{"formula": "clean (0001) face of Al2O3 in the alpha phase", "case": "surface Al atom (bonded to 3 O, and to Cl of the adsorbate; 0.4 Å above the adsorbate-free surface's top heavy atom) beside reacted Si2Cl6 (split into Cl5Si2 (on Al and O) and Cl (on Al)), coverage 0.73 × 10¹⁴ cm⁻²", "xc": "r2SCAN+rVV10", "remark": "other products may be lower", "length of the shortest aluminum–oxygen bond [angstrom]": 1.70, "maximum Al–O bond length [angstrom]": 1.84, "interatomic distance of the Al-Cl bond (substrate to adsorbate) [angstrom]": 2.26}